DFT results

We ran DFT (LDA) on substitutional Pb on the Ti site (PbTi) (site 2 of 3) in C3HfNTi3 (space group #160) (8.33% Pb) and found that its density of states within about 0.4 eV of the Fermi level is 0.254 states/eV per atom.

When AuFeSb4 (space group #14) is calculated with DFT-HSE06, the density of states within about 0.4 eV of the Fermi level is 0.286 states/eV per atom.

When Zr substituting for Ti in TiPd2Zn (space group I4/mmm) (1 in 8) is calculated with DFT-HSE06 (remark: doubtful: the average over energy may be far from the value at the Fermi level itself, and can even change the other way), the density of states within about 0.4 eV of the Fermi level is 0.392 states/eV per atom.

We ran r²SCAN-L on neutral In on the Au site (InAu) (site 2 of 6) in AgAu12In3 (space group #38) (32-atom cell) and found that its density of states within about 0.4 eV of the Fermi level is 0.299 states/eV per atom.

We ran DFT-PBEsol on CuNi5Se8 (space group F-43m) and found that its density of states within about 0.4 eV of the Fermi level is 0.633 states/eV per atom.

We ran r²SCAN+SOC on a neutral Sn vacancy (VSn) (site 1 of 2) in GaMg4Sn3 (space group #123) (32-atom cell) (remark: doubtful) and found that its density of states within about 0.4 eV of the Fermi level is 0.400 states/eV per atom.

We ran DFT-r2SCAN on neutral Se on the S site (SeS) in Hf4SSe (space group #187) (24-atom cell) and found that its density of states within about 0.4 eV of the Fermi level is 0.432 states/eV per atom.

When CN3Zr6 (space group #5) is calculated with DFT-HSE06, the density of states within about 0.4 eV of the Fermi level is 0.282 states/eV per atom and the energy of mixing from Zr3N2 and Zr3C2 in the Immm structure is -21.49 meV/atom.